{"compound": "kesterite Cu2ZnGeS4", "space_group": "I-4", "method": "r²SCAN", "bulk modulus K [GPa]": 83}
{"compound": "CaNi₃ZnAl", "space_group": "P6̄m2", "method": "r²SCAN", "bulk modulus K [GPa]": 114}
{"compound": "V₆CoNi", "space_group": "Pm3̄", "method": "r²SCAN", "bulk modulus K [GPa]": 222}
{"compound": "NaZr₃N₄", "space_group": "Cmmm", "method": "r²SCAN", "bulk modulus K [GPa]": 209}